Simulation summary

We ran rev-vdW-DF2 on a single O atom adsorbed on the pristine β-Mo2N(001) surface and found that its minimum adatom–Mo distance in the ground-state adsorption geometry is 2.00 Å, its adsorption height at the most stable site, measured from the clean surface's topmost atom is 0.85 Å, its net atomic charge from Bader analysis at the most stable site is -1.06 e and its absolute Hirshfeld spin moment of the adatom at its most stable site is 0.00 μ_B.

When one Co atom adsorbed on the Mo(110) slab with an applied equibiaxial tensile strain of 1.5% is calculated with r2SCAN+rVV10 (remark: functionals disagree on its spin), the nearest-neighbour distance to Mo at the saddle point for the most facile hop is 2.39 Å, the adatom z coordinate at the saddle point of the easiest hop, with the clean surface's topmost atom at z = 0 is 1.89 Å, the atoms-in-molecules (AIM) charge at the saddle point of the minimum-barrier hop is -0.19 e and the adatom spin moment magnitude (Hirshfeld) at the lowest-barrier hopping saddle point is 2.01 μ_B.